formula & method & formation energy [eV/atom] & experiment \\
\hline
clinoenstatite-type MgGeO$_{3}$ & r2SCAN+rVV10 & -2.4 & MgGeO3 (phase not stated): formation enthalpy = -1208.3 kJ/mol (298 K) \\